Calculated properties

According to DFT-r2SCAN, the (10-14) surface of Ni3Si4 (R-3m) (remark: on (10−14), S next to Si, H to Ni and Si) has a r²SCAN co-adsorption energy of adjacent H2S fragments of -1.04 eV. At the G0W0@r²SCAN level, NaAsF6 (R-3) shows a calculated E_g^QP (G₀W₀) of 11.56 eV. At the DFT-r2SCAN level, the (101) Li2GeN2 surface (No. 122) shows a valence band maximum below the vacuum level of 3.36 eV. At the DFT-r2SCAN level, the (010) Ga2Te3 surface (No. 9) shows a r2SCAN-calculated energy of nondissociative adsorption of CH4 of -0.10 eV. At the r²SCAN+rVV10 level, BiInS2 (No. 166) shows a volume per atom of 25.6 Å³/atom. At the DFT-PBEsol level, La3AuSi3 (No. 44) shows a formation energy from the elements of -0.79 eV/atom. According to r²SCAN, against HSE06's band edges, an interstitial S atom (S_{i}) in Lu2Mo4O15 (No. 14) has a position of the defect's donor level below E_CBM of 2.45 eV, an acceptor transition level relative to the valence band maximum of 3.80 eV and an ionisation energy of the defect's deepest level with respect to the closer band edge of 2.32 eV. According to DFT-r2SCAN, the (110) HfCuGe surface (No. 139) has a surface formation energy of 1.66 J/m^2.